DFT results

We ran r2SCAN meta-GGA on an O atom (bonded to 1 Ga and 2 Zn; 2.45 Å from the defect) at an O vacancy holding one H (charge -1; as H on metal; the missing O was bonded to 1 Ga and 3 Zn; nearest metals Zn at 2.0 Å, Ga at 2.0 Å, In at 2.1 Å, Zn at 2.8 Å and Ga at 2.9 Å) in amorphous InGaZnO$_{4}$ generated with a cooling rate of 3 K/ps (remark: such values missed their lab check; a learned potential made the glass; metals trap two of the electrons, and in HSE06 such forms are almost never as stable as charge +1) and found that its quadrupole coupling C_Q of ¹⁷O is 4.71 MHz and its field-gradient asymmetry η is 0.43.